First-principles data

Q: What does DD-r2SCAN give for a Ru dopant on an Al site in alpha-Al2O3 in R-3c (N↑ − N↓ equivalent to 0 μB at q = -1 and 1 μB at q = -2) (remark: one charge is never the lowest (negative U); such values missed their lab check)?
A: The photoluminescence linewidth at 0 K for recombination of a valence-band hole with the defect in charge state -2 is 0.82 eV.

Q: What does DD-RSH-CAM give for a Zn dopant on an Al site in ordered In0.125Al0.875N in Cm (ordered alloy, Wyckoff position 4b, coordinated by 4 N at an average distance of 1.90 Å)?
A: The r_min(Zn–N), charge state q = +1 is 1.98 Å, the distance of the Zn atom from the lattice site, charge +1 is 0.17 Å, the r_min(Zn–N), charge state q = 0 is 1.99 Å, the distance of the Zn atom from the lattice site, charge 0 is 0.16 Å, the r_min(Zn–N), charge state q = -1 is 2.03 Å and the distance of the Zn atom from the lattice site, charge -1 is 0.01 Å.

Q: What does HSE give for an O vacancy with added F near the interface of amorphous Al2O3 on amorphous SiO2 (1.2 Å into the amorphous Al2O3 from interface 1) (remark: one site in one model; not checked against measurements)?
A: The F binding energy relative to interstitial F 5.1 Å into a-Al2O3, positive if bound, EF at the CBM of a-Al2O3 is -1.79 eV.

Q: What does r²SCAN give for Nb at the coincidence interface of Mo(110) with Si-terminated 3C-SiC(111) (substituting for Mo 1.0 Å from the interface plane, one solute atom per 0.84 nm², matched at 6:5 surface cells, rotated by 19.5°, SiC strained by 2.3% and 0.2%) (remark: not checked against measurements; an idealized interface, with no sites tried inside the SiC)?
A: The segregation energy from substitutional solution in bulk molybdenum (negative when the solute is bound) is -0.24 eV.

Task: estimate the HSE result for a Pd dopant on a Hf site in hafnium oxide HfO2 in Pca21.
Answer: 300 K emission peak width (FWHM) for capture of a CBM electron by the -1 charge state 0.79 eV

Q: What does r2SCAN+rVV10 give for atomic H adsorbed on bare W(110) (coverage 0.88 per nm²)?
A: The shortest H(adsorbate)-W(surface) bond length is 1.92 Å.

Q: What does ωB97X-D3(BJ) give for gaseous ZnEt(NEt2)⁻ (doublet, anion of: (diethylamido)(ethyl)zinc) (remark: the ion is at best metastable)?
A: The ZPVE is 5.458 eV.

Q: What does ωB97M-V//ωB97X-D3(BJ) give for gaseous BCl(OEt) (name: chloro(ethoxo)boron) (remark: not checked against measurements)?
A: The vertical IE is 8.08 eV, the adiabatic ionization potential is 6.27 eV, the vertical electron affinity is 0.45 eV, the adiabatic electron affinity (AEA) with the anion as a loose complex of fragments is 1.28 eV and the negative-ion vertical detachment energy (ion made up of loosely held fragments) is 4.35 eV.

Task: estimate the r2SCAN+rVV10 result for a supported Sb_4 cluster on bare TiN(100) (no reaction with the surface) (remark: this method missed its lab check).
Answer: energy of the heaped or upright form less the flat-lying form 0.75 eV

Q: What does harmonic transition-state theory on RPBE//rev-vdW-DF2 give for IrO3(ads) → IrO2(ads) + O(ads) on the Ir(111) surface?
A: The log10 of the forward rate coefficient in s⁻¹ at 200 °C is 8.2, the log10 of the forward rate coefficient in s⁻¹ at 300 °C is 9.0, the log10 of the forward rate coefficient in s⁻¹ at 400 °C is 9.6 and the log10 of the reverse rate coefficient in s⁻¹ per surface site at 300 °C, for unit coverages of the reacting species is 2.5.

Task: estimate the ωB97M-V//ωB97X-D3(BJ) result for the gas-phase dissociation Mo(allyl)(CO)2⁻ → Mo(CO)2 + allyl⁻ (remark: not checked against measurements; a ground state's spin is unsure).
Answer: fragmentation energy at 0 K 4.17 eV

Q: What does r²SCAN give for Ge on Si's site at the Lomer edge dislocation in Si in Fd-3m (Burgers vector 1/2⟨110⟩, line along ⟨110⟩, glide plane (001), core structure: 5/7 ring, one defect per 15.4 Å of line) (remark: this method missed its lab check; the crystal between the cell's cores is strongly sheared)?
A: The Eb to the dislocation (Eb > 0 attractive), EF − E_VBM = 0.21 eV is 0.20 eV and the Eb to the dislocation (Eb > 0 attractive), EF − E_VBM = 0.54 eV is 0.20 eV.